DFT results

1. amorphous In-Zn oxide (In:Zn = 5:1), In atom (bonded to 4 O; to 5 O without the defect; 2.70 Å from the defect) at interstitial H (charge -1; as a hydroxyl; nearest metals In at 2.7 Å, In at 2.7 Å, In at 2.9 Å, In at 3.3 Å and In at 3.3 Å): LAK on r²SCAN geometries (remark: such values missed their lab check, which had only other elements; a learned potential made the glass; metals trap two of the electrons, and in HSE06 such forms are almost never as stable as charge +1; includes a lasting rearrangement of the glass) QCC C_Q for In-115 221 MHz
2. indium zinc oxide (amorphous, 2 In per 1 Zn), In atom (bonded to 6 O at 2.08 to 2.34 Å), defect-free, quenched sample 5: LAK on r²SCAN geometries (remark: such values missed their lab check, which had only other elements; a learned potential made the glass) QCC C_Q for In-115 255 MHz